Computed values

At the LDA on r2SCAN+rVV10 geometries level, an orthorhombic (Pca2_1) Hf0.5Zr0.5O2(001) ferroelectric capacitor with Ir(111) electrodes at zero bias (8 cation planes thick, ordered alloy, fcc Ir strained to fit the film, abrupt single-domain model, polarization counted from cubic fluorite) (remark: the same calculation in HSE06 missed its lab check; the electrode is strained by up to 6.7%) shows a Φn (P pointing away from the interface) of 2.44 eV, an electron barrier Φe at the interface with positive bound polarization charge of 2.53 eV, a hole injection barrier at the electrode from which the polarization points away of 1.57 eV and a hole barrier height for polarization directed toward the interface of 1.48 eV.